[r²SCAN+rVV10] a free-standing (001) film of 6 cation layers cut from polar orthorhombic (Pca21) ZrO2, polar axis c, with 1 × (O replaced by 2 Cl) on each face per 27 Å² cell, faces named by its polarization as cut (remark: not checked against measurements; the film left that phase as it relaxed, and what it became depends on the search): effective coordination number (ECoN) of cation layer 1 from the positive polar face = 6.3, effective coordination number (ECoN) of cation layer 2 from the positive polar face = 6.7, effective coordination number (ECoN) of cation layer 3 from the positive polar face = 6.8, effective coordination number (ECoN) of cation layer 4 from the positive polar face = 6.8, effective coordination number (ECoN) of cation layer 5 from the positive polar face = 6.7, effective coordination number (ECoN) of cation layer 6 from the positive polar face = 6.3